Simulation summary

With rev-vdW-DF2, we obtain for ordered Sn0.125Ge0.25Si0.625 in #156 ((0001) biaxial strain, ε = +0.8%) an electronic density of states near the Fermi level (within about 0.2 eV) of 0.116 states/eV per atom.
With DFT (PBEsol), we obtain for Ag4FCl3 in #123 ((110) biaxial strain, ε = -1%) an ε⊥ (normal to the (110) plane) of 1.240 %.